{"formula": "Rb2TiO3", "sg": "Cmce", "xc": "r²SCAN+rVV10", "calculated band gap E_g [eV]": 4.47}
{"formula": "CuNbBr3Cl3", "sg": "R3", "xc": "r2SCAN", "density ρ [g/cm³]": 3.63, "energy above the lowest-energy combination of other phases [meV per atom]": 16, "cohesive energy of the solid [eV/atom]": 3.35}